PET-MAD-S 1.6 (machine-learned potential) run on Al2InB2As5 in P1, neutral B monovacancy (site 1 of 2), supercell size: 30 atoms, reference: pure elements finished: defect formation energy = 2.0 eV
DD-RSH-CAM run on HgCu2I4 in P-42m finished: calculated energy gap between occupied and unoccupied states = 2.054 eV
r2SCAN+rVV10 run on Cr2MnO8 in P-3 finished: atomic volume = 13 Å³/atom
GGA-PBEsol run on (11-20) MoW2SiC4 surface in P3m1, 6.2 Å thin film (remark: doubtful: the cell isn't fully relaxed) finished: vacuum work function = 4.7 eV